| crystal | space group | functional | result |
|---|---|---|---|
| rhombohedral AlRhO$_{2}$ | R$\bar{3}$m | r2SCAN | magnetic moment per atom 0.10 μB per atom |
| monoclinic AgZn$_{8}$Ga$_{2}$ | C2/m | r2SCAN | Fermi-level density of states 0.25 per eV per atom |
| orthorhombic Sr$_{2}$ZnBiSb | Cmc2$_{1}$ | r2SCAN+rVV10 | shortest Zn–Sb distance 2.75 Å; shortest Zn–Bi distance 2.95 Å; shortest Sr–Sb distance 3.24 Å |
| orthorhombic FeCo$_{14}$Ni | Amm2 | r2SCAN | mean Bader basin volume V$_{Bader}$ of Fe 10.4 Å3; mean Bader basin volume V$_{Bader}$ of Co 10.8 Å3; mean Bader basin volume V$_{Bader}$ of Ni 11.0 Å3 |